Task: estimate the DFT-r2SCAN result for an In atom (bonded to 5 O and 1 H; to 5 O without the defect; 1.98 Å from the defect) at interstitial H (charge -1; as H on metal; nearest metals In at 1.8 Å, In at 2.0 Å, In at 3.0 Å, In at 3.4 Å and Ga at 3.5 Å) in indium gallium oxide (amorphous, 2 In per 1 Ga) (remark: not checked against measurements; a learned potential made the glass; usually not the lowest form at this charge; includes a lasting rearrangement of the glass; without the cell's charged background, about 0.2 eV higher per unit of positive charge; with the core hole its sign may differ).
Answer: initial-state In 1s binding energy relative to the average for indium in the defect-free film 0.11 eV and change in the atom's initial-state In 1s binding energy on introducing the defect 0.24 eV